crystal & symmetry & system & functional & remark & result \\
\hline
monoclinic Cu$_2$MnO$_5$ & C2/m, no. 12 & neutral Cu-on-Mn antisite defect, relative to the pure elements, supercell of 32 atoms & r²SCAN & - & formation enthalpy 6.0 eV \\
SiS2 & - & sheet & GGA-PBEsol & - & ionization potential 6.4 eV \\
tetragonal Zn$_2$Cd$_3$S$_3$Te$_2$(100) slab & I$\bar{4}$m2, no. 119 & 4.2 Å thin film & HSE & - & computed band gap E$_g$ 2.3 eV \\
Zr3AlC2 MAX phase & P63/mmc & Zn substituting for Al, 1 in 6 & N12 & doubtful: it includes the strain energy of another functional's geometry & substitution energy E$_{sub}$ 0.9 eV \\
tetragonal V$_2$ZnO$_4$ & I4$_1$/amd, no. 141 & Ga on the vanadium site, sublattice concentration 1/8 & r²SCAN & - & DOS within ~0.4 eV of E$_F$ 0.179 states/eV per atom; electron spin polarization in an energy window around E$_F$ 22.12 %; total spin moment per cell 2 μ_B; highest spin magnetic moment among all atomic sites 1.564 μ_B \\
cubic SnBaO$_3$ & - & Rh on the Sn site, sublattice concentration 1/8 & rev-vdW-DF2 & - & total spin moment per cell 1 μ_B; highest spin magnetic moment among all atomic sites 0.560 μ_B \\
K2LaRuO6 & Fm-3m & Rb substituting for K, 1 in 6 & r²SCAN & - & DOS within ~0.4 eV of E$_F$ 0.495 states/eV per atom \\
tetragonal Ru$_4$Mn$_2$Mo$_5$Ta & I4mm, no. 107 & - & r²SCAN & - & density 11.34 g/cc; mean nearest-neighbour distance 2.624 Å; cell parameter a 4.061 Å; c-axis lattice parameter 20.87 Å; average bond length from Ta to its 14 closest atoms 2.836 Å; average bond length from Mo to its 14 closest atoms 2.848 Å \\
tetragonal AgLaF$_4$(101) slab & P4/mmm, no. 123 & 6.6 Å thin film & r²SCAN+D3(BJ) & - & ionization potential 6.2 eV \\
3R-NbSe$_2$ & - & S on the Se site (site 1 of 2), sublattice concentration 1/32 & rVV10 & doubtful: the cells may differ in a second way, such as a distortion that only some of them made, so their differences needn't come from the stated change & DOS within ~0.4 eV of E$_F$ 0.732 states/eV per atom \\
Y3NiGa3Si2 & P-62m & - & r²SCAN & - & formation energy per atom -0.7 eV/atom \\
tetragonal IrCs$_2$FCl$_5$(100) slab & I4mm, no. 107 & 10.7 Å thin film & r²SCAN & - & mean nearest-neighbour distance 2.501 Å; film thickness (nucleus to nucleus) 10.32 Å; minimum interatomic distance 1.949 Å \\
rhombohedral Mo$_6$Nb & R$\bar{3}$, no. 148 & neutral O at an interstitial site, 35-atom simulation cell & r²SCAN & - & DOS within ~0.4 eV of E$_F$ 0.571 states/eV per atom \\
monoclinic Zr$_2$MnIn$_2$S$_6$ & C2/m, no. 12 & Zn on the In site, sublattice concentration 1/6 & GGA-PBEsol & not the ground state & total spin moment per cell 14.04 μ_B; highest spin magnetic moment among all atomic sites 4.071 μ_B \\
monoclinic Sn$_2$TiZr$_2$Se$_{10}$ & C2/m, no. 12 & - & rVV10 & - & DOS within ~0.4 eV of E$_F$ 0.230 states/eV per atom \\
tetragonal Ga$_2$Au$_2$Ba & P4/nmm, no. 129 & In on the Ga site (4-fold site), sublattice concentration 1/16 & MACE-MPA-0 (machine-learned potential) & doubtful & substitution energy E$_{sub}$ 0.1 eV \\
LaPt3Al2 & Cmcm & (110) surface, 6.3 Å film & HSE & doubtful: it includes the strain energy of another functional's geometry & surface energy σ 1.5 J/m² \\
rhombohedral MoMg$_3$O$_6$ & R$\bar{3}$, no. 148 & W on the Mo site (site 1 of 2), sublattice concentration 1/4 & r²SCAN & - & cell parameter a 8.607 Å; c-axis lattice parameter 10.14 Å; mean distance between the dopant and its 6 nearest neighbours 1.912 Å; ΔV$_{atom}$/V$_{atom}$ 0.191 % \\
PtTe2 & P-3m1 & P substituting for Pt, 1 in 9 & HSE & doubtful & DOS within ~0.4 eV of E$_F$ 0.278 states/eV per atom \\
hexagonal Cu$_3$Ni$_2$Mg & P6/mmm, no. 191 & Zn on the Mg site, sublattice concentration 1/6 & SevenNet-0 (machine-learned potential) & - & substitution energy E$_{sub}$ 0.6 eV \\
tetragonal Zn$_9$AgIr$_2$ & P4/mmm, no. 123 & - & GGA-PBEsol & - & DOS within ~0.4 eV of E$_F$ 0.298 states/eV per atom \\
ScRh4 & I4/m & - & PET-MAD-S 1.6 (machine-learned potential) & - & elastic constant C$_{44}$ 112.1 GPa; Poisson's ratio (Hill) 0.293; longitudinal sound velocity v$_l$ (polycrystalline) 5.462 km/s; transverse wave speed c$_T$ in a polycrystalline solid 2.954 km/s; Θ$_D$ (elastic) 400.5 K \\
Pt5CdP & P4/mmm & Al substituting for Cd, 1 in 4 & r²SCAN & - & cell parameter a 3.924 Å; c-axis lattice parameter 7.054 Å; mean distance between the dopant and its 12 nearest neighbours 2.789 Å; ΔV$_{atom}$/V$_{atom}$ -1.202 % \\
monoclinic CdMgTe$_2$ & Cm, no. 8 & - & SOGGA & - & formation energy per atom -0.5 eV/atom \\